{"compound": "amorphous Ga-Zn oxide (Ga:Zn = 1:1)", "system": "O atom (bonded to 2 Ga and 1 Zn at 1.84 to 2.01 Å) (the lower in coupling of 2 such), defect-free, quenched sample 8", "method": "r2SCAN with semicore states", "remark": "such values missed their lab check; a learned potential made the glass; the sign means little, as η is near 1", "quadrupole coupling C_Q of ¹⁷O [MHz]": -5.18}
{"compound": "amorphous multicomponent oxide with In, Ga and Zn cations in a mole ratio of 1:1:2", "system": "O atom (bonded to 1 In, 1 Ga and 2 Zn; 2.68 Å from the defect) at an O vacancy (charge +2; the missing O was bonded to 1 In, 1 Ga and 1 Zn; nearest metals In at 2.2 Å, Ga at 2.3 Å, Zn at 2.4 Å, Zn at 3.2 Å and Zn at 3.3 Å)", "method": "HSE06 on r2SCAN geometries", "remark": "such values missed their lab check; a learned potential made the glass", "quadrupole coupling C_Q of ¹⁷O [MHz]": -2.60}
{"compound": "amorphous Ga-Zn oxide (Ga:Zn = 1:5)", "system": "O atom (bonded to 1 Ga and 3 Zn; 3.18 Å from the defect) at an O vacancy holding two H (charge +2; as one H on metal and a hydroxyl; the missing O was bonded to 2 Ga and 1 Zn; nearest metals Ga at 1.7 Å, Zn at 2.0 Å, Ga at 2.9 Å, Zn at 3.0 Å and Ga at 3.3 Å)", "method": "LAK on r2SCAN geometries", "remark": "such values missed their lab check; a learned potential made the glass", "quadrupole coupling C_Q of ¹⁷O [MHz]": 1.54}
{"compound": "amorphous oxide of Ga and Zn in the atomic ratio 1:2", "system": "O atom (bonded to 1 Ga and 3 Zn; 3.74 Å from the defect) at interstitial H (charge -1; as H on metal; nearest metals Zn at 1.6 Å, Zn at 1.8 Å, Ga at 3.2 Å, Ga at 3.4 Å and Zn at 3.5 Å)", "method": "LAK on r2SCAN geometries", "remark": "such values missed their lab check; a learned potential made the glass; usually not the lowest form at this charge; includes a lasting rearrangement of the glass", "quadrupole coupling C_Q of ¹⁷O [MHz]": -1.86}
{"compound": "amorphous multicomponent oxide with In, Ga and Zn cations in a mole ratio of 2:3:1", "system": "O atom (bonded to 1 Ga and 2 Zn at 1.83 to 1.98 Å), no defects, quench #8", "method": "LAK on r2SCAN geometries", "remark": "such values missed their lab check; a learned potential made the glass", "quadrupole coupling C_Q of ¹⁷O [MHz]": 3.46}
{"compound": "amorphous multicomponent oxide with In, Ga and Zn cations in a mole ratio of 1:3:2", "system": "O atom (bonded to 2 Ga and 2 Zn at 1.83 to 2.11 Å), no defects, quench #6", "method": "LAK on r2SCAN geometries", "remark": "such values missed their lab check; a learned potential made the glass", "quadrupole coupling C_Q of ¹⁷O [MHz]": 3.87}
{"compound": "amorphous oxide of In and Ga in the atomic ratio 1:1", "system": "O atom (bonded to 4 Ga; 3.24 Å from the defect) at interstitial H (charge -1; as H on metal; nearest metals Ga at 1.5 Å, In at 2.3 Å, Ga at 3.2 Å, In at 3.3 Å and Ga at 3.3 Å)", "method": "r2SCAN meta-GGA", "remark": "such values missed their lab check; a learned potential made the glass; usually not the lowest form at this charge", "quadrupole coupling C_Q of ¹⁷O [MHz]": 4.08, "field-gradient asymmetry η": 0.71}
{"compound": "amorphous multicomponent oxide with In, Ga and Zn cations in a mole ratio of 3:2:1", "system": "O atom (bonded to 2 In and 1 Ga; 3.55 Å from the defect) at an O vacancy (charge +2; the missing O was bonded to 1 In and 2 Ga; nearest metals Ga at 1.7 Å, In at 2.3 Å, Ga at 2.9 Å, Ga at 3.0 Å and In at 3.5 Å)", "method": "r2SCAN meta-GGA", "remark": "such values missed their lab check; a learned potential made the glass", "quadrupole coupling C_Q of ¹⁷O [MHz]": 5.84, "field-gradient asymmetry η": 0.21}